With DFT-r2SCAN, we obtain for the (110) surface of V2Ru2Ga (Cmcm) (5.9 Å film) a mean distance to the nearest neighbour of 2.401 Å, a distance between the film's outermost nuclei of 5.332 Å and a shortest distance between two atoms of 2.297 Å. With DFT-PBEsol, we obtain for MoCS(010) surface (No. 36) (15.1 Å film) a mean distance to the nearest neighbour of 1.865 Å, a distance between the film's outermost nuclei of 13.99 Å and a shortest distance between two atoms of 1.682 Å. With DFT-PBEsol, we obtain for Au4Ag3Sn2(100) surface (No. 12) (13.1 Å film) a mean distance to the nearest neighbour of 2.818 Å, a distance between the film's outermost nuclei of 11.60 Å and a shortest distance between two atoms of 2.767 Å. With DFT-PBEsol, we obtain for Cr2FeAl(110) surface (No. 216) (4.0 Å film) (remark: doubtful) a mean distance to the nearest neighbour of 2.275 Å, a distance between the film's outermost nuclei of 2.617 Å and a shortest distance between two atoms of 2.194 Å. Calculations on MgBe2S3(010) surface (No. 9) (5.5 Å film) with DFT-HSE06 yield a mean distance to the nearest neighbour of 2.089 Å, a distance between the film's outermost nuclei of 3.654 Å and a shortest distance between two atoms of 1.996 Å. Calculations on NbPt3Al2(101) surface (No. 123) (5.5 Å film) with DFT-r2SCAN yield a mean distance to the nearest neighbour of 2.521 Å, a distance between the film's outermost nuclei of 4.467 Å and a shortest distance between two atoms of 2.473 Å. With DFT-PBEsol, we obtain for PuPt2Si2(100) surface (No. 129) (4.2 Å film) (remark: not the ground state) a mean distance to the nearest neighbour of 2.503 Å, a distance between the film's outermost nuclei of 2.454 Å and a shortest distance between two atoms of 2.370 Å. With DFT-r2SCAN, we obtain for the (010) surface of ScZr5Rh6 (Cmmm) (20.7 Å film) a mean distance to the nearest neighbour of 2.779 Å, a distance between the film's outermost nuclei of 18.65 Å and a shortest distance between two atoms of 2.636 Å. Calculations on Pd4Ni5(100) surface (No. 139) (7.8 Å film) with DFT-PBEsol yield a mean distance to the nearest neighbour of 2.443 Å, a distance between the film's outermost nuclei of 6.625 Å and a shortest distance between two atoms of 2.337 Å. Calculations on Hf2CoAu(010) surface (No. 11) (4.2 Å film) with DFT-r2SCAN yield a mean distance to the nearest neighbour of 2.471 Å, a distance between the film's outermost nuclei of 2.483 Å and a shortest distance between two atoms of 2.377 Å. Calculations on a (10-10) film of Cu5Al (about 8 Å thick ({11-20} on the underlying hexagonal axes), with Co for the outermost Cu) with DFT-PBEsol yield a mean distance to the nearest neighbour of 2.386 Å, a height between the outermost atoms of 6.084 Å and a distance from a replaced site to the nearest atom of the rest of the film of 2.354 Å. Calculations on the (001) surface of MoNi2 (Cmcm) (10.4 Å film) with DFT-r2SCAN yield a mean distance to the nearest neighbour of 2.516 Å, a distance between the film's outermost nuclei of 8.311 Å and a shortest distance between two atoms of 2.511 Å. Calculations on Pd2Cu2InSn(100) surface (No. 107) (7.5 Å film) with DFT-r2SCAN yield a mean distance to the nearest neighbour of 2.620 Å, a distance between the film's outermost nuclei of 5.930 Å and a shortest distance between two atoms of 2.542 Å. With DFT-r2SCAN, we obtain for IrNi3CuAl5(110) surface (No. 99) (8.2 Å film) a mean distance to the nearest neighbour of 2.458 Å, a distance between the film's outermost nuclei of 6.608 Å and a shortest distance between two atoms of 2.371 Å. With DFT-r2SCAN, we obtain for the (100) surface of PtZn3 (I4/mmm) (3.8 Å film) a mean distance to the nearest neighbour of 2.537 Å, a distance between the film's outermost nuclei of 4.507 Å and a shortest distance between two atoms of 2.494 Å. With DFT-r2SCAN, we obtain for LaCoSb2(100) surface (No. 129) (10.9 Å film) a mean distance to the nearest neighbour of 2.796 Å, a distance between the film's outermost nuclei of 9.289 Å and a shortest distance between two atoms of 2.451 Å. Calculations on CaIrIn4(001) surface (No. 51) (22.3 Å film) with DFT-r2SCAN yield a mean distance to the nearest neighbour of 2.810 Å, a distance between the film's outermost nuclei of 20.57 Å and a shortest distance between two atoms of 2.617 Å. With DFT-r2SCAN, we obtain for AuAgIn(001) surface (No. 129) (8.7 Å film) a mean distance to the nearest neighbour of 2.770 Å, a distance between the film's outermost nuclei of 6.843 Å and a shortest distance between two atoms of 2.767 Å. Calculations on RhPt4Al5(110) surface (No. 83) (9.5 Å film) with DFT-r2SCAN yield a mean distance to the nearest neighbour of 2.537 Å, a distance between the film's outermost nuclei of 8.404 Å and a shortest distance between two atoms of 2.495 Å. Calculations on the (10-10) surface of Au2Sn3 (R-3c) (8.4 Å film) with DFT-r2SCAN yield a mean distance to the nearest neighbour of 2.757 Å, a distance between the film's outermost nuclei of 6.415 Å and a shortest distance between two atoms of 2.691 Å. Calculations on OsSi2(001) surface (No. 64) (10.3 Å film) with DFT-r2SCAN yield a mean distance to the nearest neighbour of 2.400 Å, a distance between the film's outermost nuclei of 8.904 Å and a shortest distance between two atoms of 2.339 Å. With DFT-HSE06, we obtain for pyrite-type SnN2(001) surface (10.2 Å film) a mean distance to the nearest neighbour of 1.690 Å, a distance between the film's outermost nuclei of 8.522 Å and a shortest distance between two atoms of 1.458 Å. Calculations on the (11-20) surface of Ti4SnC2P (P-6m2) (7.9 Å film) with DFT-r2SCAN yield a mean distance to the nearest neighbour of 2.210 Å, a distance between the film's outermost nuclei of 7.038 Å and a shortest distance between two atoms of 1.998 Å. With DFT-PBEsol, we obtain for a (101) surface slab of Fe2Co2Pd (about 11 Å thick (on the ordered crystal's own axes), with Mn for the outermost Co) a mean distance to the nearest neighbour of 2.421 Å, a height between the outermost atoms of 10.54 Å and a distance from a replaced site to the nearest atom of the rest of the film of 2.496 Å. With DFT-r2SCAN, we obtain for CaPtGa(11-20) surface (No. 187) (10.7 Å film) a mean distance to the nearest neighbour of 2.650 Å, a distance between the film's outermost nuclei of 8.695 Å and a shortest distance between two atoms of 2.395 Å. Calculations on Cu2GeSe3(100) surface (No. 36) (11.7 Å film) with DFT-HSE06 yield a mean distance to the nearest neighbour of 2.360 Å, a distance between the film's outermost nuclei of 9.960 Å and a shortest distance between two atoms of 2.321 Å. Calculations on Fe2Ni5(100) surface (No. 12) (5.0 Å film) with DFT-PBEsol yield a mean distance to the nearest neighbour of 2.382 Å, a distance between the film's outermost nuclei of 4.050 Å and a shortest distance between two atoms of 2.369 Å. With DFT-r2SCAN, we obtain for the (001) surface of Ti5TaRu6 (Immm) (13.0 Å film) a mean distance to the nearest neighbour of 2.607 Å, a distance between the film's outermost nuclei of 11.05 Å and a shortest distance between two atoms of 2.510 Å. Calculations on antifluorite Mg2Ge(110) surface (No. 225) (13.5 Å film) with DFT-r2SCAN yield a mean distance to the nearest neighbour of 2.723 Å, a distance between the film's outermost nuclei of 11.31 Å and a shortest distance between two atoms of 2.685 Å. Calculations on the (010) surface of Fe3CoNi6 (P21/m) (4.0 Å film) with DFT-r2SCAN yield a mean distance to the nearest neighbour of 2.383 Å, a distance between the film's outermost nuclei of 2.068 Å and a shortest distance between two atoms of 2.359 Å. With DFT-HSE06, we obtain for tetragonal double perovskite Cs2AgAuCl6(100) surface (7.2 Å film) a mean distance to the nearest neighbour of 2.569 Å, a distance between the film's outermost nuclei of 7.048 Å and a shortest distance between two atoms of 2.291 Å. Calculations on Li4BaBi2(10-11) surface (No. 166) (12.4 Å film) with DFT-HSE06 yield a mean distance to the nearest neighbour of 2.918 Å, a distance between the film's outermost nuclei of 12.40 Å and a shortest distance between two atoms of 2.767 Å.